The neutral H_i defect in MgZrGe2O7 [C2, #5] (33-atom simulation cell) was studied in LDA, where its net spin magnetisation per cell equals 1 μB and its highest spin moment of any atom equals 0.527 μB.
The (11-20) surface of Ti2V2C3N [R-3m] (7.4 Å film) was studied in HSE06, where its calculated band gap equals 0.0 eV.
Ag substituting for Mg in MgCdZn2Se4 [I-42m] (1 in 5) was studied in r2SCAN+D3(BJ)-ATM, where its calculated energy gap between occupied and unoccupied states equals 0.000 eV.
The (10-10) surface of Mg-Cu compound Mg5Cu [P-62m, #189] (13.8-Å-thick slab) was studied in HSE06, where its workfunction equals 3.4 eV.
Within r2SCAN+D3(BJ)+SOC, the (110) surface of Sc3Ir2Cu [P4/mmm] (4.4 Å film) (remark: doubtful) is found to have a density of states within about 0.2 eV of the Fermi energy of 0.693 states/eV per atom.
Within HISS, a free-standing 2D crystal of boron monoselenide [R3m, #160] (thickness 1 layer) is found to have a calculated band gap of 3.9 eV.
Within DD-RSH-CAM, CdZn5S4Se2 [Pm, #6] is found to have a calculated maximum gap around the Fermi energy of 3.196 eV and a calculated energy gap between occupied and unoccupied states of 3.196 eV.
Within PBEsol, the neutral Cu_As defect in popovite (Cu5As2O10) (34-atom simulation cell) (remark: doubtful: the moment doesn't fit the electron count, so bands are partly filled on this k-mesh) is found to have a density of states within about 0.4 eV of the Fermi energy of 0.521 states/eV per atom, a spin polarisation near the Fermi level of -5.77 %, a net spin magnetisation per cell of 1.473 μB and a highest spin moment of any atom of 0.450 μB.
Within HSE06, the neutral P_Al defect (site 2 of 4) in Al4PAs3 [Pmn21, #31] (32-atom simulation cell) is found to have a calculated maximum gap around the Fermi energy of 0.686 eV and a calculated energy gap between occupied and unoccupied states of 0.329 eV.
Within vdW-DF3-opt2, BaMg2N2O8 [P-3, #147] is found to have an effective mass of electrons of 0.58 m_0.
A neutral Sr vacancy in Ba3SrAu4 [Im-3m] (32-atom cell) was studied in OFR2, where its density of states within about 0.4 eV of the Fermi energy equals 0.724 states/eV per atom.
A free-standing 2D crystal of vanadium oxydibromide [Immm, #71] (thickness 1 layer) was studied in TM, where its magnetic moment equals 0.2 μB per atom.
Fe5Si (iron silicide) [P-3m1, #164] was studied in r2SCAN+SOC, where its calculated band gap equals 0.0 eV.
Within HSEsol, USi2 [I41/amd] is found to have a density of states within about 0.2 eV of the Fermi energy of 0.666 states/eV per atom.
The La_Ta defect in C40 tantalum disilicide (1/18 substitution) was studied in r2SCAN, where its a equals 4.813 Å, its c lattice constant equals 6.639 Å, its average distance from the impurity site to the 10 nearest atoms equals 2.855 Å and its volume change per atom equals 2.734 %.
Au5BiS4 (gold bismuth sulfide) [P-1, #2] was studied in PBEsol (remark: without LO-TO splitting), where its highest Γ-point phonon frequency equals 360 cm-1.